[HSE06 ΔSCF on r²SCAN+rVV10 geometries] hydroxylated α-cristobalite SiO2(101) (single silanols, 4.9 OH/nm²), C atom (in C5H13O2Si; bonded to 3 H and C) of the adsorbed product of the step O-H* + Si(nPr)(OMe)3 → O-Si(nPr)(OMe)2* + MeOH, coverage 0.61 per nm² (remark: not checked against measurements; the product may have lower forms): core-level C 1s binding-energy shift (relative to C bonded to 3 H and C in gaseous Si(nPr)(OMe)3) = -0.22 eV
[RPBE ΔSCF on r²SCAN+rVV10 geometries] bare Rh(111), C atom (bonded to 3 H and O) of intact adsorbed MeOH, coverage 1.01 per nm² (remark: not checked against measurements): core-level C 1s binding-energy shift (relative to C bonded to 3 H and O in gaseous MeOH, after adding the adsorbate-free surface's work function) = -1.37 eV
[PBEsol ΔSCF on r²SCAN+rVV10 geometries] Ru(0001) with 1 ML of H in fcc sites, C atom (in C4HF6; bonded to F and 2 C) of reacted hexafluorobutadiene (turned into C4HF6 (with H from the slab, on Ru)), coverage 0.99 per nm² (remark: not checked against measurements; other products may be lower): core-level C 1s binding-energy shift (relative to C bonded to 2 C and F in gaseous C4F6, after adding the adsorbate-free surface's work function) = -2.42 eV
[r²SCAN ΔSCF on r²SCAN+rVV10 geometries] bare AlN(10-10), C atom (in CF; bonded to F, and to N and Al of the surface) of reacted CF2 (split into CF (on Al and N) and F (on Al)), coverage 1.08 per nm² (remark: not checked against measurements; other products may be lower; less sure, as electrons probably drifted into a level that the hole pulls down): shift in C 1s core ionisation energy relative to carbon attached to 2 F in CF2 gas = -6.31 eV, screening contribution to the C 1s binding energy shift with respect to C bound to 2 F atoms in gaseous CF2 = -3.97 eV
[PBEsol ΔSCF on r²SCAN+rVV10 geometries] clean C54-TiSi2(001) slab, C atom (bonded to 3 H and C; 2.7 Å above the adsorbate-free surface's top heavy atom) of intact adsorbed AlEt3, coverage 0.64 per nm² (remark: not checked against measurements; the thin slab distorts; the surface is metastable, as it has a lower form): core-level C 1s binding-energy shift (relative to C bonded to 3 H and C in gaseous AlEt3, after adding the adsorbate-free surface's work function) = -1.58 eV
[PBEsol ΔSCF on r²SCAN+rVV10 geometries] Si(100)-(2×1):H,OH with one of each on every dimer and all OH along the same edge of the row, C atom (bonded to 2 H, C and Al; one of 3 alike) of intact adsorbed AlEt3, coverage 0.85 per nm² (remark: not checked against measurements): C 1s binding energy shift relative to C bonded to 2 H, C and Al in gas-phase triethylaluminum = -2.28 eV
[PBEsol ΔSCF on r²SCAN+rVV10 geometries] clean RuAl(110) slab, C atom (bonded to O and Mo; one of 3 alike) of intact adsorbed Mo(CO)6, coverage 1.00 per nm² (remark: not checked against measurements; at best metastable, as a reacted form is lower): C 1s core-level shift (work function of the adsorbate-free surface added) with respect to C bound to O and Mo in gaseous molybdenum hexacarbonyl = -2.65 eV
[r²SCAN ΔSCF on r²SCAN+rVV10 geometries] adsorbate-free Ir (111) facet, C atom (in C2H6B; bonded to 3 H and B) of reacted BMe3 (split into C2H6B (on Ir) and CH3 (on Ir)), coverage 0.98 per nm² (remark: not checked against measurements; other products may be lower): core-level C 1s binding-energy shift (relative to C bonded to 3 H and B in gaseous BMe3, after adding the adsorbate-free surface's work function) = -1.40 eV, initial-state part of the C 1s shift (relative to C bonded to 3 H and B in gaseous BMe3, after adding the adsorbate-free surface's work function) = 1.17 eV, final-state (screening) part of the C 1s shift (relative to C bonded to 3 H and B in gaseous BMe3, after adding the adsorbate-free surface's work function) = -2.57 eV
[PBEsol ΔSCF on r²SCAN+rVV10 geometries] bare a-InGaZnO4 surface, C atom (bonded to F and 2 C, and to Zn of the surface) of intact adsorbed hexafluorobutadiene, coverage 0.86 per nm² (remark: not checked against measurements; one small patch, and a learned potential made the glass; a bond of the surface opens): core-level C 1s binding-energy shift (relative to C bonded to 2 C and F in gaseous C4F6) = -2.03 eV
[r²SCAN ΔSCF on r²SCAN+rVV10 geometries] adsorbate-free Cu (111) facet, C atom (in C6H15InN; bonded to 3 H and In) of reacted (3-dimethylaminopropyl)dimethylindium (split into C6H15InN (on Cu) and CH3 (on Cu)), coverage 1.14 per nm² (remark: not checked against measurements; other products may be lower): core-level C 1s binding-energy shift (relative to C bonded to 3 H and In in gaseous InMe2(dmp), after adding the adsorbate-free surface's work function) = -0.51 eV, initial-state part of the C 1s shift (relative to C bonded to 3 H and In in gaseous InMe2(dmp), after adding the adsorbate-free surface's work function) = 1.48 eV, final-state (screening) part of the C 1s shift (relative to C bonded to 3 H and In in gaseous InMe2(dmp), after adding the adsorbate-free surface's work function) = -1.99 eV
[HSE06 ΔSCF on r²SCAN+rVV10 geometries] β-Si3N4(0001) (6.0 NH2/nm², 6.0 NH/nm²), C atom (in C4H15HfN4; bonded to 3 H and N; one of 4 alike) of the adsorbed product of the step N-Hf(NMe2)3* + N2H4 → N-Hf(NMe2)2(NHNH2)* + HNMe2 (earlier: Hf(NMe2)4 binds at N-H and loses NMe2 as HNMe2), coverage 0.67 per nm² (remark: not checked against measurements; the product may have lower forms): C 1s core-level shift with respect to C bound to 3 H and N in gas-phase Hf(NMe2)4 = -1.78 eV
[PBEsol ΔSCF on r²SCAN+rVV10 geometries] clean TiN(100) slab, C atom (bonded to 3 H and Ga; one of 2 alike) of intact adsorbed GaMe3, coverage 0.86 per nm² (remark: not checked against measurements; the hole is probably overscreened in this small cell): ΔBE(C 1s) vs. C bonded to 3 H and Ga in GaMe3(g) (adsorbate-free surface work function added) = -2.20 eV
[HSE06 ΔSCF on r²SCAN+rVV10 geometries] Ge(100)-(2×1):H,SH with one of each on every dimer and all SH along the same edge of the row, C atom (in C3H9Si; bonded to 3 H and Si; one of 3 alike) of the adsorbed product of the step S-H* + SiMe3(NMe2) → S-SiMe3* + HNMe2, coverage 0.78 per nm² (remark: not checked against measurements; the product may have lower forms): ΔE_B(C 1s) relative to C bound to one Si and 3 H in gaseous (CH3)3SiN(CH3)2 = -0.79 eV
[r²SCAN ΔSCF on r²SCAN+rVV10 geometries] adsorbate-free W (110) facet, C atom (in C8H10O2Ru; bonded to 3 C and Ru; one of 2 alike) of the adsorbed product of the step Ru(dmbd)(CO)3 → Ru(dmbd)(CO)2* + CO* (dmbd = 2,3-dimethylbutadiene), coverage 0.88 per nm² (remark: not checked against measurements; the product may have lower forms; a charge-transfer final state, so the main line may lie higher): core-level C 1s binding-energy shift (relative to C bonded to 3 C and Ru in gaseous Ru(dmbd)(CO)3, after adding the adsorbate-free surface's work function) = -1.74 eV, final-state (screening) part of the C 1s shift (relative to C bonded to 3 C and Ru in gaseous Ru(dmbd)(CO)3, after adding the adsorbate-free surface's work function) = -2.14 eV
[PBEsol ΔSCF on r²SCAN+rVV10 geometries] distorted cubic TaN(100) without adsorbates, C atom (bonded to 3 H and C) of intact adsorbed EtSH, coverage 0.65 per nm² (remark: not checked against measurements; the thin slab distorts; the surface is metastable, as it has a lower form; the slab is probably too thin, so it may be 0.4 eV off; a charge-transfer final state, so the main line may lie higher): core-level C 1s binding-energy shift (relative to C bonded to 3 H and C in gaseous EtSH, after adding the adsorbate-free surface's work function) = -0.96 eV
[PBEsol ΔSCF on r²SCAN geometries] 4H-silicon carbide (P6_3mc, hexagonal), S substituting for Si, 4H polytype, charge 0, on the Si site with 4 C at 1.88 to 1.89 Å, atom: C with 3 Si at 1.77 to 1.78 Å, 2.5 Å from the defect (remark: such values missed their lab check): C 1s binding energy shift with respect to the corresponding site in the pristine bulk = -1.84 eV, C 1s BE shift referenced to the mean over C sites in the pristine host = -1.87 eV
[r²SCAN ΔSCF on r²SCAN+rVV10 geometries] hydroxylated (-111) surface of monoclinic ZrO2 with 4.5 bridging OH groups per nm², C atom (bonded to 2 H, O and C) of intact adsorbed EtOH, coverage 0.75 per nm² (remark: not checked against measurements; a bond of the surface opens): core-level C 1s binding-energy shift (relative to C bonded to 2 H, O and C in gaseous EtOH) = -1.10 eV, initial-state part of the C 1s shift (relative to C bonded to 2 H, O and C in gaseous EtOH) = 0.43 eV, final-state (screening) part of the C 1s shift (relative to C bonded to 2 H, O and C in gaseous EtOH) = -1.53 eV
[r²SCAN ΔSCF on r²SCAN+rVV10 geometries] OH-terminated m-HfO2(-111) (terminal OH: 2.3 nm⁻², bridging OH: 2.3 nm⁻²), C atom (bonded to 3 H and Al, and to Hf of the surface) of intact adsorbed AlMe2(OiPr), coverage 0.76 per nm² (remark: not checked against measurements): C 1s binding energy shift relative to C bonded to 3 H and Al in gas-phase AlMe2(OiPr) = -1.50 eV, initial-state part of the C 1s shift (relative to C bonded to 3 H and Al in gaseous AlMe2(OiPr)) = -0.01 eV, final-state (screening) part of the C 1s shift (relative to C bonded to 3 H and Al in gaseous AlMe2(OiPr)) = -1.49 eV
[HSE06 ΔSCF on r²SCAN+rVV10 geometries] Al2O3(0001) (α phase, clean surface), C atom (bonded to 3 H and N; one of 4 alike) of intact adsorbed Hf(NEtMe)4, coverage 0.73 per nm² (remark: not checked against measurements): binding-energy offset of the C 1s photoemission line from that of C bonded to one N and 3 H in Hf(NMeEt)4 gas = -0.38 eV
[r²SCAN ΔSCF on r²SCAN+rVV10 geometries] bare Mo(110), C atom (bonded to H and 2 C, and to 3 Mo of the surface; one of 2 alike) of intact adsorbed MgCp2, coverage 0.89 per nm² (remark: not checked against measurements; partly dissociated, with a bond stretched by over 18%): core-level C 1s binding-energy shift (relative to C bonded to H, 2 C and Mg in gaseous MgCp2, after adding the adsorbate-free surface's work function) = -0.71 eV, initial-state part of the C 1s shift (relative to C bonded to H, 2 C and Mg in gaseous MgCp2, after adding the adsorbate-free surface's work function) = 2.17 eV, final-state (screening) part of the C 1s shift (relative to C bonded to H, 2 C and Mg in gaseous MgCp2, after adding the adsorbate-free surface's work function) = -2.88 eV
[HSE06 ΔSCF] SiO2 on the polar faces of 4H-SiC (model 4), C atom (bonded to 3 Si at 1.80 Å; 0.0 Å from the defect's centre; 0.8 Å into the 4H-SiC from the interface at the C face (000-1) of 4H-SiC) at a C dangling bond (backed by three Si) (charge -1; 0.8 Å into the 4H-SiC from the interface at the C face (000-1) of 4H-SiC) in a stack (remark: atoms' shifts narrowly missed their lab check; one small model of the interface): C 1s XPS chemical shift from the mean binding energy in the defect-free 4H-SiC interior = -1.88 eV
[r²SCAN ΔSCF on r²SCAN+rVV10 geometries] adsorbate-free CoSi2(111) cut to expose an intact Si-Co-Si sandwich layer, C atom (in C4H12NSi; bonded to 2 H, N and C; one of 2 alike) of reacted SiH3(NEt2) (split into C4H12NSi (on Co and Si) and H (on Co and Si)), coverage 0.91 per nm² (remark: not checked against measurements; other products may be lower): core-level C 1s binding-energy shift (relative to C bonded to 2 H, N and C in gaseous SiH3(NEt2), after adding the adsorbate-free surface's work function) = -0.53 eV, initial-state part of the C 1s shift (relative to C bonded to 2 H, N and C in gaseous SiH3(NEt2), after adding the adsorbate-free surface's work function) = 1.49 eV, final-state (screening) part of the C 1s shift (relative to C bonded to 2 H, N and C in gaseous SiH3(NEt2), after adding the adsorbate-free surface's work function) = -2.02 eV
[r²SCAN ΔSCF on r²SCAN+rVV10 geometries] adsorbate-free Pt (111) facet, C atom (in C9H9O3Ru; bonded to 2 H, C and Ru; C-C 1.44 Å, C-Ru 2.20 Å) of the adsorbed product of the step Ru(dmbd)(CO)3 → C9H9O3Ru* + H* (Ru(dmbd)(CO)3 dissociates at a C-H bond of one of the diene's methyls; dmbd = 2,3-dimethylbutadiene), coverage 0.94 per nm² (remark: not checked against measurements; the program warned about the relaxation's electronic state; the product may have lower forms): core-level C 1s binding-energy shift (relative to C bonded to 2 H, C and Ru in gaseous Ru(dmbd)(CO)3, after adding the adsorbate-free surface's work function) = -0.73 eV, initial-state part of the C 1s shift (relative to C bonded to 2 H, C and Ru in gaseous Ru(dmbd)(CO)3, after adding the adsorbate-free surface's work function) = 1.49 eV, final-state (screening) part of the C 1s shift (relative to C bonded to 2 H, C and Ru in gaseous Ru(dmbd)(CO)3, after adding the adsorbate-free surface's work function) = -2.22 eV